ordered AlP0.5As0.5 (space group No. 160), in the Ga2PAs lattice by r2SCAN+D3(BJ) -> calculated band-gap energy 1.71 eV
PdAuIn2 (space group P4/mmm), at 10 GPa by HSE12 -> calculated band-gap energy 0.00 eV